DFT results

compound & system & theory & remark & result \\
\hline
pyrrole adsorbed on Si(100)-(2×1), with one H on each dimer atom & coverage 0.85 per nm², intact & r2SCAN+rVV10 & - & deformation energy of the surface 0.01 eV; adsorbate strain energy (distortion/interaction analysis) 0.00 eV; interaction energy between the distorted adsorbate and distorted surface -0.30 eV; E$_{ads}$,nl (nonlocal dispersion part of the adsorption energy) -0.18 eV \\
MeSH adsorbed on Ru(0001), with a full layer of H in fcc hollows & molecular adsorbate, areal density 0.99 nm⁻² & r2SCAN+rVV10 & - & deformation energy of the surface 0.20 eV; adsorbate strain energy (distortion/interaction analysis) 0.01 eV; interaction energy between the distorted adsorbate and distorted surface -0.61 eV; E$_{ads}$,nl (nonlocal dispersion part of the adsorption energy) -0.31 eV; ΔZPE of adsorption 0.05 eV; largest harmonic wavenumber of the adsorbed species 3142 cm⁻¹ \\
AlCl3 on the (101) surface of α-cristobalite SiO2 carrying 4.9 Si–H groups per nm² & coverage 0.61 per nm², intact & r2SCAN+rVV10 & - & deformation energy of the surface 0.36 eV; adsorbate strain energy (distortion/interaction analysis) 0.41 eV; interaction energy between the distorted adsorbate and distorted surface -1.73 eV; E$_{ads}$,nl (nonlocal dispersion part of the adsorption energy) -0.30 eV; ΔZPE of adsorption 0.03 eV; largest harmonic wavenumber of the adsorbed species 566 cm⁻¹ \\
CO adsorbed on hydroxylated monoclinic HfO2(001), with 7.6 bridging OH per nm² & coverage 0.95 per nm², intact & r2SCAN+rVV10 & - & deformation energy of the surface 0.15 eV; adsorbate strain energy (distortion/interaction analysis) 0.00 eV; interaction energy between the distorted adsorbate and distorted surface -0.61 eV; E$_{ads}$,nl (nonlocal dispersion part of the adsorption energy) -0.16 eV; ΔZPE of adsorption 0.06 eV; largest harmonic wavenumber of the adsorbed species 2207 cm⁻¹ \\
SF$_{6}$ adsorbed on TiN(111) terminated by a complete O layer on the sites of the next N layer & molecular adsorbate, areal density 1.08 nm⁻² & r2SCAN+rVV10 & an idealized termination; at best metastable, as a reacted form is lower in r2SCAN+rVV10 & deformation energy of the surface 0.00 eV; adsorbate strain energy (distortion/interaction analysis) 0.00 eV; interaction energy between the distorted adsorbate and distorted surface -0.27 eV; E$_{ads}$,nl (nonlocal dispersion part of the adsorption energy) -0.22 eV \\
InCl$_{3}$ adsorption complex on OH-covered amorphous Al$_{2}$O$_{3}$, with 7.2 OH groups/nm² & molecular adsorbate, areal density 0.90 nm⁻² & r2SCAN+rVV10 & one small patch, and a learned potential made the glass; the surface is metastable, as it has a lower form; a bond of the surface opens & deformation energy of the surface 1.45 eV; adsorbate strain energy (distortion/interaction analysis) 1.71 eV; interaction energy between the distorted adsorbate and distorted surface -5.64 eV; E$_{ads}$,nl (nonlocal dispersion part of the adsorption energy) -0.48 eV; ΔZPE of adsorption 0.03 eV; largest harmonic wavenumber of the adsorbed species 353 cm⁻¹ \\
SiPh(OMe)3 adsorbed on amorphous Si3N4 with 4.3 NH2 and 4.3 NH per nm² & molecular adsorbate, areal density 0.43 nm⁻² & r2SCAN+rVV10 & one small patch, and a learned potential made the glass; the surface is metastable, as it has a lower form & deformation energy of the surface 0.13 eV; adsorbate strain energy (distortion/interaction analysis) 0.07 eV; interaction energy between the distorted adsorbate and distorted surface -1.25 eV; E$_{ads}$,nl (nonlocal dispersion part of the adsorption energy) -0.59 eV \\
Co(CO)$_{3}$(NO) adsorbed at the hydroxylated (001) surface of anatase TiO$_{2}$, with a terminal OH density of 4.7 nm⁻² & molecular adsorbate, areal density 0.78 nm⁻² & r2SCAN+rVV10 & the real surface's reconstruction is left out & deformation energy of the surface 0.01 eV; adsorbate strain energy (distortion/interaction analysis) 0.01 eV; interaction energy between the distorted adsorbate and distorted surface -0.61 eV; E$_{ads}$,nl (nonlocal dispersion part of the adsorption energy) -0.35 eV \\